- ScBi3S6 (space group P21/m), neutral point defect v_Bi (site 1 of 3), supercell of 40 atoms: r2SCAN meta-GGA mean outward relaxation of the nearest neighbours around the defect -0.075 Å, maximum host-atom displacement 1.050 Å
- NbW3Mo2 (space group P4/mmm), neutral point defect v_Mo, supercell of 24 atoms: r2SCAN meta-GGA mean outward relaxation of the nearest neighbours around the defect -0.029 Å, maximum host-atom displacement 0.044 Å
- AgNiSO4F (space group P-1), neutral point defect v_Ni (site 1 of 2), supercell of 32 atoms: r2SCAN meta-GGA mean outward relaxation of the nearest neighbours around the defect 0.100 Å, maximum host-atom displacement 0.406 Å
- MnRuIrGa (space group R3m), neutral Mn vacancy, 32-atom cell: DFT (PBEsol) mean outward relaxation of the nearest neighbours around the defect 0.031 Å, maximum host-atom displacement 0.058 Å